DFT results

Compound & System & Functional & Remark & Quadrupole coupling C_Q of ¹⁷O [MHz] & Field-gradient asymmetry η \\
\hline
amorphous InGaZnO4 & O atom (bonded to 1 In and 2 Ga; 3.02 Å from the defect) at an O vacancy (charge +2; the missing O was bonded to 2 In and 1 Ga; nearest metals In at 2.3 Å, In at 2.5 Å, Ga at 3.0 Å, In at 3.2 Å and Ga at 3.4 Å) & DFT (r2SCAN) & such values missed their lab check; a learned potential made the glass & 5.58 & 0.07 \\